Calculated properties

crystal & symmetry & case & theory & remark & result \\
\hline
rhombohedral In₇P₄As₃ & R3m & - & DFT (r2SCAN) & - & lattice parameter a 4.237 Å; c-axis length 72.67 Å; ρ_calc 5.082 g/cc; avg. NN distance r_NN 2.582 Å \\
monoclinic Nb₂SnReSe₈ & Cm & under uniaxial strain of +2.25% in the [010] direction & r²SCAN+rVV10 & - & lattice parameter a 12.96 Å; b-axis length 3.521 Å; c-axis length 12.24 Å; ρ_calc 6.768 g/cc; avg. NN distance r_NN 2.580 Å; shortest Se nearest-neighbour distance 2.498 Å \\
monoclinic Cu₄Hf₂Te₅S & Cm & - & DFT (r2SCAN) & doubtful & lattice parameter a 19.96 Å \\
rhombohedral SiCl₃ & R3̄ & - & HSE06+D3 & - & lattice parameter a 6.417 Å; c-axis length 21.26 Å; ρ_calc 1.767 g/cc; avg. NN distance r_NN 2.028 Å; shortest Cl nearest-neighbour distance 2.028 Å; distance from Cl to its farthest first-shell neighbor 2.028 Å \\